{"compound": "monoclinic HfO2", "system": "pair made of a Nb dopant on a Hf site and interstitial O, charge -2, spin 1/2, about C1 symmetry, nucleus: O with 1 Nb at 2.03 Å, 3 Hf at 2.11 to 2.82 Å and 1 O at 2.31 Å, 2.03 Å from the atom with the most spin", "method": "r2SCAN on HSE06 geometries", "remark": "in a test radical the isotropic part was over 25% off the all-electron value", "¹⁷O isotropic hyperfine coupling constant [MHz]": -1.61, "¹⁷O anisotropic hfi parameter (A∥ − a)/2 [MHz]": -3.97}
{"compound": "α-Al2O3", "space_group": "R-3c", "system": "C on O's site next to Ca on Al's site, charge 0, spin 1/2, about C1 symmetry, nucleus: O with 1 C at 1.51 Å and 3 Al at 1.86 to 2.20 Å, 1.51 Å from the atom with the most spin", "method": "PBEsol on HSE06 geometries", "remark": "this charge is never the stable one", "¹⁷O isotropic hyperfine coupling constant [MHz]": -2.43, "¹⁷O anisotropic hfi parameter (A∥ − a)/2 [MHz]": -10.5, "eQV_zz/h at the ¹⁷O nucleus [MHz]": -8.58, "∫(ρ↑ − ρ↓) dV over the atom's Voronoi cell [electrons]": 0.056}